Calculated properties

Calculations on neutral Sb on the Ti site (SbTi) in NiSb2Ti3Zr3 (No. 157) (simulation box of 27 atoms) with PBEsol yield a D(E) averaged from about 0.4 eV below to about 0.4 eV above EF of 0.870 states/eV per atom.

With rVV10, we obtain for a neutral vacant U site (VU) in N2TeU2 (No. 164) (simulation box of 30 atoms) a D(E) averaged from about 0.4 eV below to about 0.4 eV above EF of 1.516 states/eV per atom, a spin polarization near EF of 83.10 %, a M_tot per cell of 17.91 μ_B and a highest spin moment of any atom of 1.486 μ_B.

Calculations on a neutral vacant W site (VW) in Ru3Si2W (No. 123) (simulation box of 24 atoms) with BLYP yield a D(E) averaged from about 0.4 eV below to about 0.4 eV above EF of 0.491 states/eV per atom.

With TASK, we obtain for a neutral V vacancy (site 2 of 3) in TiV3C2P2 (P3m1) (32-atom cell) a D(E) averaged from about 0.4 eV below to about 0.4 eV above EF of 0.376 states/eV per atom.

With HSE12s, we obtain for F incorporated on the O sublattice (FO) (next to 1 Ir) in Ba2IrO4 (No. 139) (1/20 substitution) a D(E) averaged from about 0.4 eV below to about 0.4 eV above EF of 0.328 states/eV per atom.

Calculations on a neutral native Sn interstitial (Sn(i)) in O2ScSn (No. 166) (simulation box of 28 atoms) with GAM yield a D(E) averaged from about 0.4 eV below to about 0.4 eV above EF of 0.128 states/eV per atom.

With r2SCAN, we obtain for CsCl-type CoTi a D(E) averaged from about 0.4 eV below to about 0.4 eV above EF of 0.642 states/eV per atom, a spin polarization near EF of 63.45 % and a highest spin moment of any atom of 1.389 μ_B.

Calculations on TiNb2V2B6 (Cmmm) with PBEsol yield a D(E) averaged from about 0.4 eV below to about 0.4 eV above EF of 0.261 states/eV per atom.

Calculations on a neutral native vanadium interstitial in Br6MnTlV (No. 149) (simulation box of 27 atoms) with r2SCAN yield a D(E) averaged from about 0.4 eV below to about 0.4 eV above EF of 0.304 states/eV per atom, a spin polarization near EF of 100 %, a M_tot per cell of 26 μ_B and a highest spin moment of any atom of 4.587 μ_B.

With PBEsol, we obtain for Ag substituting for Pd in Rh7Pd (Fm-3m) (1 in 4) a D(E) averaged from about 0.4 eV below to about 0.4 eV above EF of 1.498 states/eV per atom.

Calculations on As incorporated on the Si sublattice (AsSi) in Heusler Co2MnSi (No. 225) (1/8 substitution) with HSEsol yield a D(E) averaged from about 0.4 eV below to about 0.4 eV above EF of 0.237 states/eV per atom, a spin polarization near EF of 42.22 %, a M_tot per cell of 41.26 μ_B and a highest spin moment of any atom of 3.493 μ_B.

With optB88-vdW, we obtain for Lu incorporated on the Y sublattice (LuY) in Cu2Ir7LaY2 (No. 12) (1/6 substitution) a D(E) averaged from about 0.4 eV below to about 0.4 eV above EF of 0.724 states/eV per atom.

Calculations on GeIrTa (No. 62) with LDA yield a D(E) averaged from about 0.4 eV below to about 0.4 eV above EF of 0.383 states/eV per atom.

With HSE06, we obtain for Fe incorporated on the Co sublattice (FeCo) (site 2 of 3) in Co3Ge4RuSr2 (No. 21) (1/9 substitution) a D(E) averaged from about 0.4 eV below to about 0.4 eV above EF of 0.290 states/eV per atom.

Calculations on dichromium carbide (No. 140) with LDA yield a D(E) averaged from about 0.4 eV below to about 0.4 eV above EF of 0.893 states/eV per atom.

Calculations on Cu incorporated on the Au sublattice (CuAu) in Ag7Au3Zn (No. 143) (1/9 substitution) with HSE06 (remark: doubtful) yield a D(E) averaged from about 0.4 eV below to about 0.4 eV above EF of 0.208 states/eV per atom.

With r2SCAN, we obtain for Sn incorporated on the Ge sublattice (SnGe) in FeGaGe (No. 70) (25% Sn doping) a D(E) averaged from about 0.4 eV below to about 0.4 eV above EF of 0.463 states/eV per atom, a spin polarization near EF of -17.72 %, a M_tot per cell of 6.249 μ_B and a highest spin moment of any atom of 1.970 μ_B.

With r2SCAN, we obtain for Ti substituting for Hf (8-fold site) in Hf5Ge3 (P63/mcm) (5% Ti) a D(E) averaged from about 0.4 eV below to about 0.4 eV above EF of 0.467 states/eV per atom.

With WC, we obtain for Pt6TiZn (No. 123) a D(E) averaged from about 0.4 eV below to about 0.4 eV above EF of 0.592 states/eV per atom.

With r2SCAN, we obtain for Mg incorporated on the In sublattice (MgIn) in InSc3Zn2 (No. 123) (25% Mg doping) a D(E) averaged from about 0.4 eV below to about 0.4 eV above EF of 0.692 states/eV per atom.

Calculations on neutral Au on the Ga site (AuGa) in Al2Au3Ga (No. 11) (simulation box of 24 atoms) with SCAN+rVV10 yield a D(E) averaged from about 0.4 eV below to about 0.4 eV above EF of 0.273 states/eV per atom.

Calculations on OZn2Zr4 (No. 2) with vdW-DF-cx yield a D(E) averaged from about 0.4 eV below to about 0.4 eV above EF of 0.819 states/eV per atom.

With PBEsol, we obtain for Sn substituting for Ga in GaAl3N3P (Cm) (1 in 4) a D(E) averaged from about 0.4 eV below to about 0.4 eV above EF of 0.081 states/eV per atom.

With HSE06, we obtain for As incorporated on the Ge sublattice (AsGe) (4-fold site) in Ge3La2Rh4Zn (No. 21) (1/9 substitution) a D(E) averaged from about 0.4 eV below to about 0.4 eV above EF of 0.432 states/eV per atom.